Simulation summary

the samarium gold oxide Sm$_3$AuO$_6$ [P-1] was studied in DFT-HSE06 (remark: 4f levels left out), where its calculated minimum vertical gap between the valence and conduction bands equals 3.47 eV.
Within DFT-r2SCAN, YBO$_3$ [Cmcm] is found to have a calculated minimum vertical gap between the valence and conduction bands of 5.92 eV.
TaSb3O8 [P-1] was studied in DFT-HSE06, where its calculated minimum vertical gap between the valence and conduction bands equals 3.88 eV.
AgIn2SbTe2 [I-4m2] was studied in DFT-HSE06, where its calculated minimum vertical gap between the valence and conduction bands equals 0.47 eV, its calculated band gap with SOC equals 0.24 eV, its D$_{calc}$ equals 5.73 g/cm³ and its energy relative to competing phases equals 9 meV/atom.
LaZrSbO$_6$ [Pna2$_1$] was studied in r²SCANh, where its calculated minimum vertical gap between the valence and conduction bands equals 5.20 eV, its calculated band gap with SOC equals 5.12 eV, its D$_{calc}$ equals 6.16 g/cm³ and its energy relative to competing phases equals 0 meV/atom.
the calcium uranium oxide Ca$_2$UO$_5$ [P2$_1$/c] was studied in HSEsol, where its calculated minimum vertical gap between the valence and conduction bands equals 4.19 eV, its D$_{calc}$ equals 5.83 g/cm³ and its energy relative to competing phases equals 24 meV/atom. In experiments on Ca2UO5 (P21/c), the density is 5.55 g/cm³ (294.65 K).
Within r²SCANh, Cu2ZnSiSe3S [Cm] is found to have a calculated minimum vertical gap between the valence and conduction bands of 1.71 eV, a calculated band gap with SOC of 1.68 eV, a D$_{calc}$ of 5.02 g/cm³ and an energy relative to competing phases of 11 meV/atom.
Within DFT-HSE06, the calcium cerium oxide Ca$_2$CeO$_4$ [Pbam] is found to have a calculated minimum vertical gap between the valence and conduction bands of 4.17 eV.
the cesium dysprosium beryllium telluride CsDyBeTe$_3$ [Cmcm] was studied in DFT-HSE06 (remark: 4f levels left out), where its calculated minimum vertical gap between the valence and conduction bands equals 2.06 eV and its calculated band gap with SOC equals 1.73 eV.
Within DFT-HSE06, Ag$_2$ZnSiS$_4$ [I-42m] is found to have a calculated minimum vertical gap between the valence and conduction bands of 2.48 eV. Measurements on Ag2ZnSiS4 (Pc) find an optical gap of 3.28 eV.
Within DFT-HSE06, CuMn$_2$(PO$_4$)$_3$ [P-1] is found to have a calculated minimum vertical gap between the valence and conduction bands of 2.33 eV.
Mg$_2$ZnSeS$_2$ [Cmc2$_1$] was studied in DFT-HSE06, where its calculated minimum vertical gap between the valence and conduction bands equals 3.86 eV.